GaMg2Sr (P4/nmm, No. 129) was studied in DFT (r2SCAN), where its orbital-resolved DOS at E_F for Sr 4d (eV⁻¹ per Sr atom) equals 0.49, its orbital-resolved DOS at E_F for Ga 4s (eV⁻¹ per Ga atom) equals 0.020 and its orbital-resolved DOS at E_F for Ga 4p (eV⁻¹ per Ga atom) equals 0.89.
Within DFT (r2SCAN), CrTiV (Cmcm, No. 63) is found to have an orbital-resolved DOS at E_F for Ti 3d (eV⁻¹ per Ti atom) of 0.80, an orbital-resolved DOS at E_F for V 3d (eV⁻¹ per V atom) of 0.98 and an orbital-resolved DOS at E_F for Cr 3d (eV⁻¹ per Cr atom) of 0.93.
Within DFT (r2SCAN), CaScPdPt (F-43m) is found to have an orbital-resolved DOS at E_F for Ca 3d (eV⁻¹ per Ca atom) of 0.32, an orbital-resolved DOS at E_F for Sc 3d (eV⁻¹ per Sc atom) of 0.77, an orbital-resolved DOS at E_F for Pd 4d (eV⁻¹ per Pd atom) of 0.14 and an orbital-resolved DOS at E_F for Pt 5d (eV⁻¹ per Pt atom) of 0.21.
Within r²SCAN+rVV10, GePbTe3Tl (P2_1/m, No. 11) is found to have an orbital-resolved DOS at E_F for Tl 6s (eV⁻¹ per Tl atom) of 0.009, an orbital-resolved DOS at E_F for Tl 6p (eV⁻¹ per Tl atom) of 0.035, an orbital-resolved DOS at E_F for Pb 6s (eV⁻¹ per Pb atom) of 0.034, an orbital-resolved DOS at E_F for Pb 6p (eV⁻¹ per Pb atom) of 0.026, an orbital-resolved DOS at E_F for Ge 4s (eV⁻¹ per Ge atom) of 0.13 and an orbital-resolved DOS at E_F for Ge 4p (eV⁻¹ per Ge atom) of 0.097.
CaAgSi2 (Pnma) was studied in DFT (r2SCAN), where its orbital-resolved DOS at E_F for Ca 3d (eV⁻¹ per Ca atom) equals 0.26, its orbital-resolved DOS at E_F for Ag 4d (eV⁻¹ per Ag atom) equals 0.076 and its orbital-resolved DOS at E_F for Si 3p (eV⁻¹ per Si atom) equals 0.31.
Within DFT (r2SCAN), HgInNa (P-6m2, No. 187) is found to have an orbital-resolved DOS at E_F for Hg 5d (eV⁻¹ per Hg atom) of 0.015, an orbital-resolved DOS at E_F for In 5s (eV⁻¹ per In atom) of 0.066 and an orbital-resolved DOS at E_F for In 5p (eV⁻¹ per In atom) of 0.62.
Within DFT (r2SCAN), Au3Mg2Sr (Cmcm, No. 63) is found to have an orbital-resolved DOS at E_F for Sr 4d (eV⁻¹ per Sr atom) of 0.61 and an orbital-resolved DOS at E_F for Au 5d (eV⁻¹ per Au atom) of 0.044.
Within DFT (r2SCAN), AuGa2Hf (P4/mmm, No. 123) is found to have an orbital-resolved DOS at E_F for Hf 5d (eV⁻¹ per Hf atom) of 0.72, an orbital-resolved DOS at E_F for Au 5d (eV⁻¹ per Au atom) of 0.12, an orbital-resolved DOS at E_F for Ga 4s (eV⁻¹ per Ga atom) of 0.016 and an orbital-resolved DOS at E_F for Ga 4p (eV⁻¹ per Ga atom) of 0.16.
Within DFT (r2SCAN), Co6HfSc5 (Cmmm, No. 65) is found to have an orbital-resolved DOS at E_F for Sc 3d (eV⁻¹ per Sc atom) of 0.27, an orbital-resolved DOS at E_F for Hf 5d (eV⁻¹ per Hf atom) of 0.40 and an orbital-resolved DOS at E_F for Co 3d (eV⁻¹ per Co atom) of 0.16.
BaCuP2Pd (I-4m2, No. 119) was studied in DFT (r2SCAN), where its orbital-resolved DOS at E_F for Ba 5d (eV⁻¹ per Ba atom) equals 0.17, its orbital-resolved DOS at E_F for Pd 4d (eV⁻¹ per Pd atom) equals 0.28, its orbital-resolved DOS at E_F for Cu 3d (eV⁻¹ per Cu atom) equals 0.12 and its orbital-resolved DOS at E_F for P 3p (eV⁻¹ per P atom) equals 0.32.
BaCuAmSe3 (Cmcm) was studied in r²SCAN+rVV10, where its orbital-resolved DOS at E_F for Ba 5d (eV⁻¹ per Ba atom) equals 0.060, its orbital-resolved DOS at E_F for Cu 3d (eV⁻¹ per Cu atom) equals 0.12, its orbital-resolved DOS at E_F for Am 6d (eV⁻¹ per Am atom) equals 0.068, its orbital-resolved DOS at E_F for Am 5f (eV⁻¹ per Am atom) equals 1.84 and its orbital-resolved DOS at E_F for Se 4p (eV⁻¹ per Se atom) equals 0.20.
Within DFT (r2SCAN), Pd12Sn3W (P4/mmm, No. 123) is found to have an orbital-resolved DOS at E_F for W 5d (eV⁻¹ per W atom) of 1.45, an orbital-resolved DOS at E_F for Pd 4d (eV⁻¹ per Pd atom) of 0.20, an orbital-resolved DOS at E_F for Sn 5s (eV⁻¹ per Sn atom) of 0.017 and an orbital-resolved DOS at E_F for Sn 5p (eV⁻¹ per Sn atom) of 0.34.